First-principles data

| Formula | Space group | Functional | Remark | Result |
|---|---|---|---|---|
| Ag2 F8 Na1 Rh1 | P-1 | r2SCAN meta-GGA | - | Rh–F nearest-neighbor distance 1.91 Å; Ag–F nearest-neighbor distance 2.16 Å; Na–F nearest-neighbor distance 2.16 Å |
| Cr1 Na1 S4 Ti1 | Cm | r2SCAN meta-GGA | - | mean Bader charge on sodium atoms 0.87 e; mean Bader charge on chromium atoms 1.40 e; mean Bader charge on titanium atoms 1.89 e; mean Bader charge on sulfur atoms -1.04 e |
| Ba2 Na3 O6 U1 | C2/m | r2SCAN+U shifted to the HSE06 gap | - | refractive index in the long-wavelength limit 1.83; ion-clamped dielectric constant 3.36; n(589 nm) 1.87; double refraction at long wavelengths 0.084; birefringence at 589 nm 0.092; Abbe no. 32 |
| Cr1 V1 Zr1 | Imma | r2SCAN meta-GGA | - | bulk modulus 101 GPa |
| O3 Rb3 Tl1 | C2/m | r2SCAN meta-GGA | - | hull distance 9 meV/atom; atomisation energy per atom 3.03 eV/atom; theoretical density 5.31 g cm⁻³; ΔHf (incl. SOC) -1.193 eV/atom |
| F3 Mn1 | C2/c | r2SCAN+U | - | net magnetization 0.92 T |
| Ba1 I1 In1 O6 | P312 | r2SCAN shifted to the HSE06 gap | - | n(E ⊥ c) at 589 nm 1.82; RI at 589 nm (along c) 1.79 |
| Ag4 F3 | Amm2 | r2SCAN meta-GGA | metallic, and in good metals electrons carry most of the heat | Pugh's ratio B/G 5.23; compressional wave velocity 3.35 km/s; sound velocity vT (shear mode) 1.31 km/s; Debye velocity 1.48 km/s; ΘD 181 K; minimum lattice thermal conductivity κ_min 0.56 W/mK |
| Ti2Nb2In | C2/m | r2SCAN meta-GGA | - | Ti 3d PDOS at EF (states/eV/Ti atom) 0.97; Nb 4d PDOS at EF (states/eV/Nb atom) 0.77; In 5s PDOS at EF (states/eV/In atom) 0.016; In 5p PDOS at EF (states/eV/In atom) 0.19 |
| Ca1 La2 Pd9 | P4/mmm | r2SCAN meta-GGA | - | product of resistivity and electron mean free path along the least favourable axis 21.6 ×10⁻¹⁶ Ω m² |
| La3SbO7 | Cmcm | r2SCAN meta-GGA | - | bulk modulus 129 GPa |
| As2 Cu1 La2 Mn1 O2 | P-4m2 | r2SCAN meta-GGA | - | ΔEf -2.07 eV/atom |
| As2 Pd7 Y1 | I4/mmm | r2SCAN meta-GGA | metallic, and in good metals electrons carry most of the heat | Pugh's ratio B/G 3.69; compressional wave velocity 4.50 km/s; sound velocity vT (shear mode) 2.01 km/s; Debye velocity 2.27 km/s; ΘD 263 K; minimum lattice thermal conductivity κ_min 0.72 W/mK |
| ordered Ba0.25Ca0.75F2 | Pm-3m | r2SCAN meta-GGA | - | ΔEf -4.17 eV/atom |
| Zr6IrGe2 | P-62m | r2SCAN meta-GGA | - | product of resistivity and electron mean free path along the least favourable axis 22.4 ×10⁻¹⁶ Ω m² |
| Al2 Rh1 Zn1 | I-4m2 | r2SCAN meta-GGA | - | Rh 4d PDOS at EF (states/eV/Rh atom) 0.32; Zn 3d PDOS at EF (states/eV/Zn atom) 0.014; Al 3p PDOS at EF (states/eV/Al atom) 0.26 |